DFT results

Task: estimate the hybrid DFT (HSE06) result for the monoclinic Bi3SbTe2 (010) surface [C2/c] (film thickness 13.9 Å).
Answer: density of electronic states g(E) within roughly 0.2 eV on either side of the Fermi level 0.417 states/eV per atom

Task: estimate the evGW0@PBEsol result for tetragonal Li2O (dilithium oxide) [P42/mnm].
Answer: calculated energy band gap 5.9 eV
As measured, Li2O (Fm-3m) has a band gap of 8.0 eV (single crystal).

Q: What does hybrid DFT (HSE06) give for Te substituting for As (site 3 of 3) in Ga7P2As5 [I-4m2] (1 in 10) (remark: doubtful: it includes the strain energy of another functional's geometry)?
A: The energy of substitution is 1.5 eV.

Q: What does hybrid DFT (HSE06) give for orthorhombic In2Ga2Al3Sb7 [Imm2]?
A: The a-axis lattice constant is 4.431 angstrom, the unit-cell parameter b is 31.04 angstrom and the cell parameter along the c axis is 6.256 angstrom.

Task: estimate the DFT (r2SCAN) result for orthorhombic PtNi14Cu [Amm2].
Answer: density of electronic states g(E) within roughly 0.4 eV on either side of the Fermi level 1.091 states/eV per atom, spin polarisation near the Fermi level -70.51 % and maximum local spin moment 0.832 μ_B

Task: estimate the PET-MAD-S 1.6 (machine-learned potential) result for a (0001)-oriented surface of hexagonal Mn (elemental manganese) [P63/mmc] (film thickness 4.0 Å).
Answer: surface energy per unit area 3.1 J/m²

Task: estimate the r2SCAN+SOC result for neutral antisite germanium on the silicon sublattice (site 2 of 2) in monoclinic Ge5Si2C [Cm] (32-atom supercell).
Answer: density of electronic states g(E) within roughly 0.4 eV on either side of the Fermi level 0.055 states/eV per atom

Q: What does SCAN give for Ta4AlC3 [P63/mmc]?
A: The density of electronic states g(E) within roughly 0.4 eV on either side of the Fermi level is 0.309 states/eV per atom.